Computed values

reaction cyclo[C(CHC)CHCHCHCH]* → CHCHCHC(CH)CHC* on Ru(0001) precovered with 2.0 CN per nm², lateral cell area: 1.02 nm² | optB88-vdW//rev-vdW-DF2 (remark: the same calculation in rev-vdW-DF2 missed its lab check on clean surfaces' barriers) | energy barrier for the surface reaction from the adsorbed initial state 1.06 eV | reverse activation barrier from the adsorbed product 0.45 eV | E_TS(covered) − E_TS(clean), both relative to the gas phase -0.01 eV
SiH3F(a) → SiH3(a) + F(a) on the Si-terminated (111) face of NiSi2 | rev-vdW-DF2 (remark: this method missed its lab check) | energy barrier for the surface reaction from the adsorbed initial state 0.91 eV | transition-state energy referenced to the vapor-phase reactant 0.66 eV
surface reaction BHN(C(CH3)(NCH3))(CH3)(ads) → Me-amd(ads) + BH(ads) on Ni(111), Me-amd: N,N'-dimethylacetamidinate | RPBE//rev-vdW-DF2 | energy barrier for the surface reaction from the adsorbed initial state 1.09 eV
conversion of Ta(NH2)Br5* to Ta(HBr)(NH)Br4* on N-terminated ε-TaN(10-11) | optB88-vdW//rev-vdW-DF2 (remark: the same calculation in rev-vdW-DF2 missed its lab check; the barrier may be far too high, as the path may not begin at the reactant's lowest pose) | energy barrier for the surface reaction from the adsorbed initial state 2.07 eV
the reaction SiF4* → SiF3* + F* on Ir(211) | r²SCAN+rVV10//rev-vdW-DF2 (remark: the same calculation in rev-vdW-DF2 missed its lab check) | energy barrier for the surface reaction from the adsorbed initial state 0.66 eV | transition-state energy referenced to the vapor-phase reactant 0.28 eV
decomposition of the OH adsorbate to H and O adatoms on aluminum-terminated RuAl(100) | r²SCAN+rVV10//rev-vdW-DF2 (remark: the same calculation in rev-vdW-DF2 missed its lab check) | energy barrier for the surface reaction from the adsorbed initial state 1.02 eV
CH3CH2CH(a) → CH3CH2C(a) + H(a) on the Si-terminated (10-12) face of TaSi2 | optB88-vdW//rev-vdW-DF2 (remark: the same calculation in rev-vdW-DF2 missed its lab check) | energy barrier for the surface reaction from the adsorbed initial state 0.48 eV
surface step Al(Me-amd)(CH3)* → Al(CH3)* + Me-amd* on the Al/Sc-terminated Al3Sc(111) surface, Me-amd: N,N'-dimethylacetamidinate | optB88-vdW//rev-vdW-DF2 (remark: the same calculation in rev-vdW-DF2 missed its lab check; DFT didn't follow the whole path) | energy barrier for the surface reaction from the adsorbed initial state 0.37 eV